Calculated properties

## Ca$_2$ZnGe$_2$ (P4/mbm)
DFT-r2SCAN results
energy of formation: -0.53 eV/atom

## NdInS2 (R-3m), no spin
r2SCAN+rVV10 results
energy of formation: -1.57 eV/atom

## AgP$_8$I (Pm)
DFT-r2SCAN results
energy of formation: -0.03 eV/atom

## Y2Re3Ir (P63/mmc)
DFT-r2SCAN results
energy of formation: -0.43 eV/atom

## laitakarite (Bi$_4$Se$_3$)
r2SCAN+rVV10 results
energy of formation: -0.31 eV/atom

## Pt$_2$GeSiSe$_2$ (R3)
r2SCAN+rVV10 results
energy of formation: -0.67 eV/atom

## NdIrPt$_2$Be$_2$ (P6/mmm)
r2SCAN+rVV10 results
energy of formation: -0.92 eV/atom

## WCdRa2O6 (Fm-3m)
DFT-HSE06 results
energy of formation: -2.35 eV/atom

## cubic LaCuO$_3$
r2SCAN+rVV10 results
energy of formation: -2.32 eV/atom

## AuV3N (Pm-3m)
DFT-PBEsol results
energy of formation: -0.70 eV/atom

## Na$_4$LiAuBi$_2$ (P-6m2)
DFT-r2SCAN results
energy of formation: -0.48 eV/atom

## TaMo$_2$N (P4/nmm)
DFT-r2SCAN results
energy of formation: -0.66 eV/atom

## CsMnSb (P4/nmm)
r2SCAN+rVV10 results
energy of formation: -0.54 eV/atom

## V2TcRu (Fm-3m)
DFT-PBEsol results
energy of formation: -0.31 eV/atom

## Al$_4$Si$_2$C$_5$ (R-3m)
DFT-r2SCAN results
energy of formation: -0.18 eV/atom

## Pd$_2$AuTl (I4/mmm)
DFT-r2SCAN results
energy of formation: -0.21 eV/atom

## KUO$_2$(BO$_3$) (P1), no spin
r2SCAN+rVV10 results
energy of formation: -2.91 eV/atom

## Sr$_2$CoScPO$_3$ (P4/nmm)
DFT-r2SCAN results
energy of formation: -2.60 eV/atom

## MgAuIn (P-62m)
DFT-r2SCAN results
energy of formation: -0.40 eV/atom

## La3ScO (Pm-3m)
DFT-r2SCAN results
energy of formation: -1.23 eV/atom

## BaAuBi (P6$_3$/mmc)
r2SCAN+rVV10 results
energy of formation: -0.92 eV/atom

## ScZrH$_6$ (Pm-3)
DFT-r2SCAN results
energy of formation: -0.47 eV/atom

## KNaMg2F6 (R3)
DFT-r2SCAN results
energy of formation: -3.52 eV/atom

## KAlO$_2$ (Ima2)
DFT-r2SCAN results
energy of formation: -2.79 eV/atom
measured: KAlO2 (Pbca): formation enthalpy -1141 kJ/mol (298 K)

## BaSrTiSnO$_6$ (F-43m)
r2SCAN+rVV10 results
energy of formation: -3.02 eV/atom

## Zr$_3$Nb$_2$Si$_5$ (Cmcm)
DFT-r2SCAN results
energy of formation: -0.82 eV/atom

## Cs$_2$ZrO$_3$ (Cmcm)
DFT-r2SCAN results
energy of formation: -2.67 eV/atom

## KBr$_3$ (Pa-3)
r2SCAN+rVV10 results
energy of formation: -1.02 eV/atom

## ErBeSi (P6$_3$/mmc)
DFT-r2SCAN results
energy of formation: -0.70 eV/atom

## FeRu$_4$Os (P-6m2)
DFT-r2SCAN results
energy of formation: 0.06 eV/atom

## CaAl2O(BO3)2 (R32)
DFT-PBEsol results
energy of formation: -2.87 eV/atom

## Mg$_3$InSb$_3$ (C222$_1$)
DFT-r2SCAN results
energy of formation: -0.38 eV/atom